First-principles data

clean (001) surface of C54-type TiSi2, reaction Hf(NEtMe)4 → Hf(NEtMe)3* + NEtMe* (with further changes of bonds; Hf(NEtMe)4 = tetrakis(ethylmethylamido)hafnium), 1.57 nm² periodic slab, gas held at 10 Pa by transition-state theory on optB88-vdW//r²SCAN+rVV10 (remark: r2SCAN+rVV10 missed its lab check on sticking probabilities; includes a rearrangement of the surface; its electronic state is in doubt; other bonds change too; the product can fall back, so it assumes a further step that takes 1 s; the saddle may be that of another motion; the slab has a lower form) → lg(r_net / s⁻¹) per site, competing pathways excluded, T = 150 °C -2.1, lg(r_net / s⁻¹) per site, competing pathways excluded, T = 250 °C -1.5, lg(r_net / s⁻¹) per site, competing pathways excluded, T = 350 °C -1.1, lg(r_net / s⁻¹) per site, competing pathways excluded, T = 450 °C -0.9
reaction Mo(C6H6)2* + O* → Mo(cyclo[CCHCHCHCHCH])(C6H6)* + OH* on Mo(321) by rev-vdW-DF2 → r(C···H) of the scissile bond in the transition structure 1.49 Å, H···O distance in the TS geometry (bond making) 1.26 Å, ν_imag of the transition state (magnitude, slab frozen) 1549 1/cm, net Bader charge on the adsorbate in the activated complex -2.79 e, change in forward activation energy on including zero-point energy -0.23 eV
adsorbed C2H6 on a fluorinated wz-ZnO (10-10) surface carrying 11.9 F atoms per nm², intact molecule, surface coverage 0.75 nm^-2 by r²SCAN+rVV10 (remark: the surface is metastable, as it has a lower form) → adsorbate net charge from Bader analysis 0.02 e, ΔE_vac on adsorption -0.12 eV
monoclinic ZrO2, Cl_i center by hybrid DFT (HSE06) (remark: a lower state may be missing; a further charge may be stable; this method missed its lab check) → highest thermodynamically stable charge state 3 e, lowest stable defect charge state -1 e
beta-Si3N4 [P63/m], C_i center, charge 0, spin 1, about Cs symmetry, nucleus: Si with 4 N at 1.72 to 1.74 Å, 3.3 Å from the atom with the most spin, mean of 2 alike by DD-PBE0 on HSE06 geometries (remark: the isotropic part lacks core polarization) → A_iso(²⁹Si) -3.09 MHz, A_dip(²⁹Si) (A∥ = A_iso + 2A_dip) -0.47 MHz
reaction Al(N(CH3)3)* → Al* + N(CH3)3* on Al-terminated γ-TiAl(110) by optB88-vdW//rev-vdW-DF2 (remark: the same calculation in rev-vdW-DF2 missed its lab check) → forward activation barrier from the adsorbed reactant 0.83 eV
bare Cu(111), reaction [CH2O3S]H* + RuO4 → [CH2O3S]ORuO2(OH)* at a full inhibitor layer of methanesulfonic acid (bound by MeSO3H → CH3SO3* + ½ H2; 5.4 per nm²), 1.48 nm² cell by r²SCAN+rVV10 (remark: not checked against measurements; the reference layer relaxed to a lower form) → E(adsorbed products) − E(separated reactants) -1.19 eV
wurtzite-structure AlN containing 12.5 at.% gallium and 12.5 at.% yttrium relative to total cations, no applied stress, one SQS realization with cell contents Al36Ga6Y6N48 by DFT (r2SCAN) → piezoelectrically stiffened longitudinal sound velocity along the c axis 9.16 km s⁻¹
an O vacancy with added NH near the interface of amorphous SiO2 on amorphous InGaZnO4 (model 2), 3.2 Å into the amorphous InGaZnO4 from interface 1 by hybrid DFT (HSE06) (remark: one site in one model; the passivant doesn't stay bonded at the defect; includes a wider rearrangement of the stack; not checked against measurements) → binding energy (positive if bound) relative to a free NH radical, charge +1 before and after 4.07 eV
hydrogenated amorphous silicon carbonitride (SiCN:H) with 39% H (modelled as Si36N22C28H54), reaction Si-C + H2 → Si-H + H-C of one molecule with one Si-C bond, at one 1.95 Å bond picked for a low transition state, with the attacked Si bonded to 2 N and 2 C, and the leaving C to 1 H and 3 Si at angles of 85°, 108° and 122° to the bond by PBE0-D3(BJ) on r²SCAN+rVV10 geometries (remark: the same calculation in r2SCAN+rVV10 missed its lab check on reaction energies; the glass is a bond-switching model) → reaction energy relative to the gas-phase molecule and the pristine glass (negative = exothermic) -0.58 eV
bare ruthenium(0001), reaction [C5HF6O2]* + RuO4 → [C5HF6O2]O2RuO2* at a full inhibitor layer of hexafluoroacetylacetone (enol) (bound by Hhfac → C5HO2F6* + ½ H2; 2.5 per nm²), 1.57 nm² periodic slab, gas held at 10 Pa by transition-state theory on rev-vdW-DF2//r²SCAN+rVV10 (remark: not checked against measurements; the product can fall back, so it assumes a further step that takes 1 s; with estimated vibrations) → lg(r_net / s⁻¹) per site, competing pathways excluded, T = 150 °C -12.4, lg(r_net / s⁻¹) per site, competing pathways excluded, T = 250 °C -12.6, lg(r_net / s⁻¹) per site, competing pathways excluded, T = 350 °C -12.7
Ge(100)-(2×1), with one H on each dimer atom, etch step (*Ge)2(*GeH)GeH + H2(g) → (*Ge)2GeH2 + *GeH2 (H2 breaking the Ge-Ge dimer bond), 1.28 nm² cell by RPBE//r²SCAN+rVV10 (remark: not checked against measurements) → energy of adsorption before reaction (negative = favourable) 0.00 eV, reaction energy from separated reactants to product 0.27 eV
Ge (Fd-3m) with In on 1.85% of the Ge sites (8.1×10²⁰ cm⁻³), periodic array of neutral dopants, at the undoped r2SCAN lattice, no spin-orbit coupling, conduction band edge taken at L by TASK on r²SCAN geometries (remark: not checked against measurements; the band edge that is followed isn't the host's outermost in this method) → theoretical host bandgap before doping 0.785 eV
bixbyite In2O3 [Ia-3], As_O center, charge state +1 by DFT (r2SCAN) (remark: such values missed their lab check) → O 1s XPS binding energy shift from the pristine host (initial-state approximation, one atom 1.9 Å away from the defect center) 1.31 eV, O 1s XPS binding energy shift from the pristine host (initial-state approximation, one atom 3.0 Å away from the defect center) 0.16 eV, initial-state O 1s core-level shift (CLS) in binding energy vs. pristine bulk, mean over 2 atoms 3.1 Å from the defect centre 0.15 eV, initial-state O 1s core-level binding-energy shift relative to the perfect crystal (single atom 3.4 Å from the defect center, lower value of the 2 inequivalent sites at that distance) 0.60 eV, initial-state O 1s core-level binding energy shift relative to the pristine crystal for an atom 3.4 Å from the defect center (higher value of 2 inequivalent site types at that distance) 0.68 eV, initial-state ΔEB(O 1s) w.r.t. perfect crystal (avg. of 2 atoms at r = 3.5 Å from defect center, lower-valued of 2 site types at this r) 0.36 eV
aqueous conversion of [Ce(HO2)(H2O)6]²⁺ (distorted square antiprismatic, doublet, ligand bound by 1 O and 1 OH, protonated at coordinated O) to [Ce(HO2)(H2O)5]²⁺ (capped trigonal prismatic, doublet, ligand bound by 1 O and 1 OH, protonated at coordinated O), balanced by liquid water; ligand, in any protonation state: peroxide by LC-ωPBE-D3(BJ)/SMD//B3LYP-D4 with no outer waters (remark: not checked against measurements) → standard Gibbs energy change at 25 °C 2.9 kJ mol⁻¹
aqueous oxidation of the Si-H bond of SiH(SiH3)2-H (a cluster model of silicon) by H2O2 with F⁻, multi-step oxidation pathway, 3 extra explicit waters, 1 mol L⁻¹ pre-associated etchant by r²SCAN-D4/SMD//B3LYP-D4 (remark: this method missed its lab check) → ΔG(separated reactants → reactant complex) at 25 °C 23.6 kJ mol⁻¹, ΔG of TS1 for Si-F bond formation at 25 °C with respect to the separate reactants 64.4 kJ mol⁻¹, ΔG(separated reactants → intermediate adduct) at 25 °C 56.3 kJ mol⁻¹, ΔG(25 °C) for separated reactants → TS2 (Si–H and O–O cleavage with H–O formation and H transfer) 81.0 kJ mol⁻¹, Gibbs free energy of the product complex relative to the separated reactants at 25 °C -385.6 kJ mol⁻¹
amorphous SiO2 with one OH group to six Si (modelled as Si36O75H6), reaction Si-OH + NH3 → Si-NH2 + H2O of one molecule with one Si-OH bond, at one 1.62 Å bond picked for a low product, with the attacked Si bonded to 4 O, and the leaving O to 1 H and 1 Si at an angle of 114° to the bond, at the transition state by r²SCAN+rVV10 (remark: the glass is a bond-switching model; the highest of 2 saddles) → imaginary frequency (rest of the glass fixed) 732 1/cm, d(Si–O) between the attacked and leaving atoms 1.80 Å, separation between the Si under attack and the incoming molecule's N 1.87 Å, distance between the N of the molecule and the transferred H 1.48 Å, distance between the leaving O and the transferred H 1.09 Å
low-density amorphous InGaZnO4 (5.24 g/cm³), O atom (bonded to 1 In and 2 Ga; 3.45 Å from the defect) at an O vacancy (charge +2; the missing O was bonded to 2 Ga and 1 Zn; nearest metals Zn at 2.3 Å, Ga at 2.5 Å, Ga at 2.7 Å, In at 3.3 Å and Ga at 3.8 Å) by HSE06 on r²SCAN geometries (remark: such values missed their lab check; a learned potential made the glass; includes a lasting rearrangement of the glass) → nuclear quadrupole coupling constant C_Q of ¹⁷O 2.90 MHz
OH-terminated amorphous SiO2 (4.1 OH nm⁻²), Mo(CO)6 adsorbed on a full inhibitor layer of butanoic acid (bound by nPrCOOH + OH* → C4H7O2* + H2O; 3.4 per nm²), less one molecule per cell,, 1.45 nm² surface unit cell by transition-state theory on ωB97M-V//r²SCAN+rVV10 (remark: not checked against measurements; one patch of a glass that a learned potential made; the slab has a lower form; with estimated vibrations) → Arrhenius Ea for molecular desorption at 250 °C 0.62 eV, log10 k_des (k_des in s⁻¹) for desorption of the intact molecule at 150 °C 9.0, log10 k_des (k_des in s⁻¹) for desorption of the intact molecule at 250 °C 10.5, log10 k_des (k_des in s⁻¹) for desorption of the intact molecule at 350 °C 11.4
loss of one Cl atom from adsorbed ZnCl2 to the Rh(111) surface, leaving ZnCl* and Cl* by harmonic transition-state theory on r²SCAN+rVV10//rev-vdW-DF2 (remark: the same calculation in rev-vdW-DF2 missed its lab check on barriers; the slab's lower magnetic state isn't used) → log10 k_fwd (s⁻¹) at 200 °C 10.7, log10 k_fwd (s⁻¹) at 300 °C 11.0, log10 k_fwd (s⁻¹) at 400 °C 11.2, 300 °C reverse rate constant per site at unit coverages, log10(k/s⁻¹) 8.2, log10 of the probability of reaction per surface impingement from the gas at 300 °C 0.0
BN [F-43m], As_N center, uncharged by r²SCAN + T-matrix and Boltzmann transport (remark: this method missed its lab check) → lattice contribution to the thermal conductivity at 300 K with 1 × 10¹⁷ defects per cm³ 810 W m-1 K-1, lattice thermal conductivity at 300 K for a defect concentration of 1 × 10¹⁸ cm⁻³ 780 W m-1 K-1, lattice thermal conductivity at 300 K for a defect concentration of 1 × 10¹⁹ cm⁻³ 638 W m-1 K-1, κph (T = 300 K, N_def = 1 × 10²⁰ cm⁻³) 336 W m-1 K-1, κph (T = 300 K, n_def = 1 × 10²¹ cm⁻³) 108 W m-1 K-1
disordered RuO2 layer on Ru(0001), with 3.8 OH per nm² (a model of ruthenium's native oxide), reaction OH* + BuSH → SBu* + H2O (BuSH = butanethiol), 1.57 nm² cell by r²SCAN+rVV10 (remark: one patch of a glass that a learned potential made) → Bader charge of the reacting O atom at the transition state -1.08 e, Bader charge of the reacting S atom at the transition state -0.12 e, Bader charge of the reacting H atom at the transition state 0.31 e
GaN, Ge_Ga center, ground-state structure at each charge state q by DD-r²SCAN (remark: not checked against measurements) → minimum principal component of the elastic dipole tensor, charge state +1, Fermi level at the valence band maximum (positive for expansion) -3.0 eV, intermediate principal component of the defect elastic dipole in charge state +1, Fermi energy at the valence-band maximum, positive for a defect that expands the host -0.2 eV, P_max(q = +1, EF = E_VBM), largest eigenvalue of the elastic dipole tensor (positive = expansion) -0.2 eV
the reaction iPr-dad* → 2 CH3CH(CH3)NCH* on Al/Ni-terminated NiAl(110), iPr-dad: 1,4-diisopropyl-1,4-diazabutadiene by optB88-vdW//rev-vdW-DF2 (remark: not checked against measurements) → surface reaction energy ΔE, each adsorbate in its own cell 0.16 eV
a-InGaO (In:Ga = 3:1), O atom (bonded to 4 In; 3.16 Å from the defect) at interstitial H (charge -1; as H on metal; nearest metals In at 1.8 Å, In at 1.9 Å, Ga at 2.8 Å, Ga at 3.2 Å and In at 3.5 Å) by DFT (r2SCAN) (remark: not checked against measurements; a learned potential made the glass; usually not the lowest form at this charge; without the cell's charged background, about 0.2 eV higher per unit of positive charge; with the core hole its sign may differ) → O 1s XPS binding energy shift (initial-state approximation) referenced to the mean of all O sites in the defect-free film 0.14 eV, initial-state ΔBE(O 1s) vs. the same atom without the defect -0.19 eV
Ir_Si in NiSi(111) (Ni/Si-terminated, site depth 0.3 Å), axis convention b < a < c, Ir relaxes away from the substitutional site by r²SCAN+rVV10 on rescaled rev-vdW-DF2 geometries (remark: the same calculation in rev-vdW-DF2 missed its lab check on pure metals) → substitution energy of Ir for Si relative to bulk Ir and bulk Si 1.31 eV, segregation energy ΔE_seg referenced to a like site 4.9 Å beneath the surface (negative values favour this site) -0.86 eV
gaseous SiMe2(SH), name: dimethyl(sulfanyl)silicon by ωB97M-V//ωB97X-D3(BJ) → ΔE_relax (cation, neutral geometry → cation geometry) -1.10 eV, energy of the optimised anion relative to the vertically formed anion -0.76 eV
cubic Dy2O3, C_O center by DD-RSH-CAM (remark: a charge may not be stable; the host's gap may be too wide; 4f levels left out) → (+4/+3) defect level above the top of the valence band 3.55 eV, (+4/+3) defect level below the bottom of the conduction band 3.19 eV, (+3/+2) defect level above the top of the valence band 3.60 eV, (+3/+2) defect level below the bottom of the conduction band 3.14 eV
gaseous SH, name: sulfanyl radical by ωB97X-D3(BJ) → ZPE correction 0.170 eV, harmonic frequency 2742 1/cm
HCl/aminated m-HfO2(001) (3.8 μ-NH2 and 3.8 μ-OH per nm²), intact molecule, surface coverage 0.95 nm^-2 by HSE06-D3//r²SCAN+rVV10 (remark: not checked against measurements; the surface is metastable, as it has a lower form; at best metastable, as a reacted form is lower in r2SCAN+rVV10) → ΔE_ads (negative means binding) -0.37 eV
tetragonal polymorph of HfO2 (P42/nmc) with titanium replacing 6.25% of the host cations, epitaxially strained to the (001) plane of the polar phase at 0% biaxial strain, in its own lowest-energy orientation, single Hf30Ti2O64 SQS by DFT (LDA) (remark: not checked against measurements; the tetragonal cell is distorted, and is tetragonal only on average) → shortest pseudocubic lattice parameter 4.958 Å, intermediate pseudocubic lattice constant 5.026 Å, long-axis lattice parameter of the pseudocubic cell 5.170 Å
Si DB with Si_2O backbonding near the interface of HfO2/SiO2/Si(001), 0.6 Å into the Si from interface 1, the upper (001) face of Si against SiO2, total charge 0, reaction: Si• + HF → Si-F + H by HISS (remark: one path at one site in one model; the molecule starts bonded to another atom; the released atom ends up bonded, not free; not checked against measurements) → activation energy of the forward reaction 2.03 eV, reaction energy, ΔE 0.16 eV